Calculated properties

## Y2PtAg [P21/m]
DFT (r2SCAN) results
permittivity at 633 nm (ε1): -5.0
permittivity at 633 nm (ε2): 9.5

## monoclinic Ca2NiAs2 [No. 12]
DFT (r2SCAN) results
volume: 22 Å³/atom